With r2SCAN+rVV10, we obtain for HfTlH2Cl8 (space group C2/m) a Tl 6s PDOS per atom integrated over occupied states of 1.5, a centroid of the occupied Tl 6s PDOS (EF = 0) of -4.40 eV, a Tl 6p PDOS per atom integrated over occupied states of 1.0, a Hf 5d PDOS per atom integrated over occupied states of 2.4, a H 1s PDOS per atom integrated over occupied states of 0.5 and a centroid of the occupied H 1s PDOS (EF = 0) of -6.22 eV.
Calculations on Sc2SnO (space group Pnma) with r²SCAN yield a Sc 3d PDOS per atom integrated over occupied states of 1.6, a centroid of the occupied Sc 3d PDOS (EF = 0) of -3.18 eV, a Sn 5s PDOS per atom integrated over occupied states of 1.5, a centroid of the occupied Sn 5s PDOS (EF = 0) of -7.65 eV, a Sn 5p PDOS per atom integrated over occupied states of 3.3 and a centroid of the occupied Sn 5p PDOS (EF = 0) of -2.32 eV.
With r²SCAN, we obtain for IrNiNb (space group P63/mmc) a Nb 4d PDOS per atom integrated over occupied states of 4.3, a centroid of the occupied Nb 4d PDOS (EF = 0) of -3.83 eV, a Ni 3d PDOS per atom integrated over occupied states of 8.8, a centroid of the occupied Ni 3d PDOS (EF = 0) of -2.84 eV, an Ir 5d PDOS per atom integrated over occupied states of 7.9 and a centroid of the occupied Ir 5d PDOS (EF = 0) of -3.92 eV.
With r²SCAN, we obtain for BiLi6Sb (space group R-3m) a Sb 5p PDOS per atom integrated over occupied states of 4.8 and an antimony 5p band centre (filled states only, valence band top at zero) of -2.11 eV.
Calculations on dhcp yttrium with r²SCAN yield an Y 4d PDOS per atom integrated over occupied states of 2.0 and a centroid of the occupied Y 4d PDOS (EF = 0) of -0.96 eV.
With r²SCAN, we obtain for LaIrIn3 (space group Pnma) a La 5d PDOS per atom integrated over occupied states of 2.1, a centroid of the occupied La 5d PDOS (EF = 0) of -2.27 eV, a La 4f PDOS per atom integrated over occupied states of 0.2, a centroid of the occupied La 4f PDOS (EF = 0) of -1.38 eV, an Ir 5d PDOS per atom integrated over occupied states of 8.1 and a centroid of the occupied Ir 5d PDOS (EF = 0) of -2.51 eV.
With r²SCAN, we obtain for ZnCuNiBa (space group R3m) a Zn 3d PDOS per atom integrated over occupied states of 10 and a centroid of the occupied Zn 3d PDOS (EF = 0) of -7.28 eV.
Calculations on WTi (space group P21/m) with r²SCAN yield a Ti 3d PDOS per atom integrated over occupied states of 2.9, a centroid of the occupied Ti 3d PDOS (EF = 0) of -1.38 eV, a W 5d PDOS per atom integrated over occupied states of 5.1 and a centroid of the occupied W 5d PDOS (EF = 0) of -2.16 eV.
Calculations on Co2TeO3Cl2 (space group P21/m) with r2SCAN+U+rVV10 yield a Co 3d PDOS per atom integrated over occupied states of 7.2, a cobalt 3d band centre (filled states only, valence band top at zero) of -2.82 eV, a Te 5s PDOS per atom integrated over occupied states of 1.4, a tellurium 5s band centre (filled states only, valence band top at zero) of -8.54 eV, a Te 5p PDOS per atom integrated over occupied states of 1.9 and a tellurium 5p band centre (filled states only, valence band top at zero) of -4.63 eV.
With r²SCAN, we obtain for RuMnY2Si2 (space group P-4m2) an Y 4d PDOS per atom integrated over occupied states of 2.1, a centroid of the occupied Y 4d PDOS (EF = 0) of -2.03 eV, a Mn 3d PDOS per atom integrated over occupied states of 5.6, a centroid of the occupied Mn 3d PDOS (EF = 0) of -2.93 eV, a Ru 4d PDOS per atom integrated over occupied states of 7.5 and a centroid of the occupied Ru 4d PDOS (EF = 0) of -2.54 eV.
With r²SCAN, we obtain for Al4Pd2YCa (space group Amm2) an Y 4d PDOS per atom integrated over occupied states of 2.1, a centroid of the occupied Y 4d PDOS (EF = 0) of -2.29 eV, a Pd 4d PDOS per atom integrated over occupied states of 9.3, a centroid of the occupied Pd 4d PDOS (EF = 0) of -3.98 eV, an Al 3p PDOS per atom integrated over occupied states of 2.3 and a centroid of the occupied Al 3p PDOS (EF = 0) of -2.72 eV.
With r²SCAN, we obtain for Sn3PdCa3 (space group C2/m) a Pd 4d PDOS per atom integrated over occupied states of 9.4, a centroid of the occupied Pd 4d PDOS (EF = 0) of -3.06 eV, a Sn 5s PDOS per atom integrated over occupied states of 1.6, a centroid of the occupied Sn 5s PDOS (EF = 0) of -7.33 eV, a Sn 5p PDOS per atom integrated over occupied states of 3.5 and a centroid of the occupied Sn 5p PDOS (EF = 0) of -2.12 eV.